First-principles data

Crystal & Case & Functional & Voronoi spin population of the atom [electrons] \\
\hline
baddeleyite-type hafnia & nitrogen–copper defect pair (N$_{O}$–Cu$_{i}$), charge +1, spin 1/2, on the O site with 3 Hf at a mean 2.08 Å, about C1 symmetry, nucleus: Hf with 6 O at 2.03 to 2.31 Å and 1 N at 2.09 Å, 3.19 Å from the atom with the most spin & r²SCAN on HSE06 geometries & 0.006 \\